Computed values

Within LAK ΔSCF on r2SCAN geometries, an In atom (neighbours O at 2.08, 2.18, 2.27, 2.30, 2.50 and 2.60 Å; H at 1.84 Å; nearest metal Ga at 3.06 Å; 1.84 Å from the defect) at an O vacancy holding one H (charge -1; as H on metal; the missing O was bonded to 2 In and 1 Ga; nearest metals In at 1.9 Å, In at 2.1 Å, Ga at 2.9 Å, In at 3.1 Å and Ga at 3.2 Å) in amorphous In-Ga-Zn oxide (In:Ga:Zn = 4:2:3) (remark: not checked against measurements; a learned potential made the glass; it may ionize in a larger cell; metals trap two of the electrons, and in HSE06 such forms are almost never as stable as charge +1; includes a lasting rearrangement of the glass; without the cell's charged background, about 0.2 eV higher per unit of positive charge) is found to have an In 3d core-level shift (CLS) from the mean In binding energy in the pristine film of 0.30 eV.
An In atom (neighbours O at 2.06, 2.08, 2.12 and 2.25 Å; H at 1.81 Å; nearest metal In at 3.14 Å; 1.81 Å from the defect) at an O vacancy holding one H (charge -1; as H on metal; the missing O was bonded to 4 In; nearest metals In at 2.2 Å, In at 2.2 Å, In at 2.2 Å, In at 2.3 Å and In at 3.6 Å) in amorphous In-Ga-Zn oxide (In:Ga:Zn = 10:1:1) was studied in HSE06 ΔSCF on r2SCAN geometries (remark: not checked against measurements; a learned potential made the glass; it may ionize in a larger cell; metals trap two of the electrons, and in HSE06 such forms are almost never as stable as charge +1; without the cell's charged background, about 0.2 eV higher per unit of positive charge), where its In 3d core-level shift (CLS) from the mean In binding energy in the pristine film equals 0.00 eV.